| formula | symmetry | case | functional | remark | result |
|---|---|---|---|---|---|
| Na₂Pt(OH)₆ | P-3 | n-type carriers | HSE06 with spin–orbit coupling | - | Seebeck coefficient at 600 K (doping 1e+18 per cm³) -736 μV/K; Seebeck coefficient at 600 K (doping 1e+19 per cm³) -538 μV/K; Seebeck coefficient at 600 K (doping 1e+20 per cm³) -340 μV/K; Seebeck coefficient at 600 K (doping 1e+21 per cm³) -153 μV/K |
| GaSnSbO₆ | P-31c | mobile holes (h⁺) | r²SCAN with spin–orbit coupling | The holes are so heavy that they may hop rather than move in bands, which the calculation assumes | Seebeck coefficient at 300 K (doping 1e+18 per cm³) 874 μV/K; Seebeck coefficient at 300 K (doping 1e+19 per cm³) 676 μV/K; Seebeck coefficient at 300 K (doping 1e+20 per cm³) 478 μV/K; Seebeck coefficient at 300 K (doping 1e+21 per cm³) 284 μV/K |
| Cs₂TiGe₃O₉ | P6₃/m | - | r2SCAN | - | highest phonon frequency 954 cm-1; mean phonon frequency 356 cm-1; Debye temperature of the mean phonon frequency 682 K; widest phonon gap 180 cm-1; zero point energy 66.1 meV/atom; isochoric specific heat at 298 K 0.421 J/(g K) |
| Ba₄PdP₂ | I-42d | - | r²SCAN and r²SCAN+rVV10 | signs depend on the cell's orientation | Pockels coefficient (r63) -1.88 pm/V; Pockels coefficient (r41) -0.22 pm/V |
| BaSnTeO₆ | P-31c | evaluated at temperature T = 600 K | r2SCAN | - | median speed (heat carriers along the best direction) 2.0 km/s; median lifetime (heat carriers along the best direction) 5.4 ps |
| Ba3(BO3)P | P63/mmc | electrons | HSE06 with spin–orbit coupling | - | Seebeck coefficient at 600 K (doping 1e+18 per cm³) -659 μV/K; Seebeck coefficient at 600 K (doping 1e+19 per cm³) -461 μV/K; Seebeck coefficient at 600 K (doping 1e+20 per cm³) -268 μV/K; Seebeck coefficient at 600 K (doping 1e+21 per cm³) -110 μV/K |
| MnTa2F12 | P-1 | - | r²SCAN+U+rVV10 | without LO-TO splitting | highest zone-center phonon 731 cm-1 |
| YBiNi₂O₆ | R3 | - | r²SCAN+U | - | rms displacement at 298 K (O, c) 0.082 Å; rms displacement at 298 K (O, perpendicular to c) 0.076 Å |
| plumboselite (Pb₃O₂(SeO₃)) | - | mobile holes (h⁺) | HSE06 with spin–orbit coupling | - | Seebeck coefficient at 300 K (doping 1e+18 per cm³) 601 μV/K; Seebeck coefficient at 300 K (doping 1e+19 per cm³) 404 μV/K; Seebeck coefficient at 300 K (doping 1e+20 per cm³) 217 μV/K; Seebeck coefficient at 300 K (doping 1e+21 per cm³) 80 μV/K |
| Sr2MoO4 | Pbca | - | r²SCAN+U | - | theoretical least direct gap 1.34 eV |
| LaY₂Cu₂Al₇ | R-3m | - | r2SCAN | - | electron phonon coupling lambda 0.29; three lowest branches share of lambda 14 %; superconducting temperature 0.00 K; superconducting temperature anisotropic 0.00 K; Sommerfeld coefficient with phonon enhancement 16 mJ/(K² mol of formula units); states of both spins at Fermi level 0.45 per eV per atom |
| double perovskite Ca₂CrSbO₆ | - | evaluated at temperature T = 300 K | r²SCAN+U | - | cubic forces at classical thermal displacements percent of harmonic 15; four phonon percent of heat carrying phonons scattering 8; tunnelling percent of conductivity 6 |
| BaSr₄Au₂O₈ | I4/mmm | - | r2SCAN | - | rms displacement along one axis at 298 K (Ba) 0.089 Å; rms displacement along one axis at 298 K (Sr) 0.094 Å; rms displacement along one axis at 298 K (Au) 0.072 Å; rms displacement along one axis at 298 K (O) 0.095 Å |
| CaAl2SiO6 | C2 | - | r2SCAN | signs depend on the cell's orientation | piezoelectric strain coefficient (d14) 1.2 pC/N; piezoelectric strain coefficient (d16) -1.2 pC/N; piezoelectric strain coefficient (d21) 0.7 pC/N; piezoelectric strain coefficient (d22) 0.2 pC/N; piezoelectric strain coefficient (d23) -0.8 pC/N; piezoelectric strain coefficient (d25) 0.7 pC/N |
| Ba₅Ru₂O₁₀ | P6₃/mmc | - | r2SCAN | has imaginary modes; without LO-TO splitting | highest zone-center phonon 736 cm-1 |
| Tb₃GaO₆ | Cmc2₁ | evaluated at temperature T = 300 K | r2SCAN | - | lattice thermal conductivity (a) 5.4 W/(m K); lattice thermal conductivity (b) 4.7 W/(m K); lattice thermal conductivity (c) 7.2 W/(m K) |
| Cu2HgSiTe3S | Cm | at 300 K | r²SCAN+rVV10 | - | cubic forces at classical thermal displacements percent of harmonic 23; four phonon percent of heat carrying phonons scattering 28; tunnelling percent of conductivity 6 |
| 6H-Ba₃NiRu₂O₉ | - | - | r²SCAN+U | - | rms displacement along one axis at 0 K (Ba) 0.036 Å; rms displacement along one axis at 0 K (Ni) 0.039 Å; rms displacement along one axis at 0 K (Ru) 0.031 Å; rms displacement along one axis at 0 K (O) 0.059 Å |
| SrYCuSe3 | Cmcm | - | r²SCAN with spin–orbit coupling | - | undoped conductivity over relaxation time (600 K) 1.3e-05 ×10¹⁸ per Ω m s; undoped conductivity over relaxation time (900 K) 0.0017 ×10¹⁸ per Ω m s |
| Rh₂Sb | Pnma | - | r2SCAN | - | resistivity at 300 K 69.0 μΩ cm |
| BiGeTe3 | C2/m | - | HSE06 with spin–orbit coupling | - | undoped Seebeck coefficient (best conducting, 300 K) -82 μV/K; undoped Seebeck coefficient (best conducting, 600 K) -112 μV/K; undoped Seebeck coefficient (best conducting, 900 K) -115 μV/K; undoped Seebeck coefficient (second, 300 K) 186 μV/K; undoped Seebeck coefficient (second, 600 K) 191 μV/K; undoped Seebeck coefficient (second, 900 K) 185 μV/K |
| Na₂SrMgBi₂ | Pmc2₁ | evaluated at temperature T = 300 K | r²SCAN+rVV10 | - | median free path (heat carriers) 17 nm; median speed (heat carriers) 1.6 km/s; median lifetime (heat carriers) 10 ps |
| InAlO₃ | P6₃/mmc | - | r2SCAN | - | rms displacement along one axis at 298 K (In) 0.063 Å; rms displacement along one axis at 298 K (Al) 0.058 Å; rms displacement along one axis at 298 K (O) 0.067 Å |
| Ba₂MgBi₂ | Ibam | - | r²SCAN with spin–orbit coupling | The undoped crystal's own electrons and holes change the coefficient by 10 μV/K or more up to 10¹⁸ per cm³ at 600 K and up to 10¹⁹ at 900 K, and the second set's often at heavier doping and lower temperature too. Those values hang on the gap, and on giving electrons and holes the same relaxation time. r2SCAN usually makes a gap too narrow. HSE06 gives these bands a gap of 0.51 eV | undoped carriers of each sign (300 K) 4.2e+15 per cm³; undoped carriers of each sign (600 K) 8.7e+17 per cm³; undoped carriers of each sign (900 K) 7.7e+18 per cm³ |